DFT results

| Compound | Symmetry | Case | Theory | Result |
|---|---|---|---|---|
| Mg₈Se₂Te₃S₃ | Pm | - | DFT (PBE) | m_e* 0.23 m0 |
| TiTa3Co8 | P-4m2 | - | DFT (PBE) | density of electronic states g(E) within roughly 0.4 eV on either side of the Fermi level 1.403 states/eV per atom; spin polarisation in the vicinity of the Fermi level -12.44 %; largest local magnetic moment (spin contribution) 0.370 μB |
| CuAlSiSe₄ | I4̄ | biaxially strained by -1.5% in the (001) plane | DFT (LDA) | energy relative to the unstrained structure 2.534 meV atom⁻¹; mean in-plane normal stress in the tension-positive convention -1.282 GPa |
| ZrBr₄ | P2/c | biaxially strained by +3% in the (001) plane | HSE06@PBE | theoretical minimum direct band gap 4.294 eV |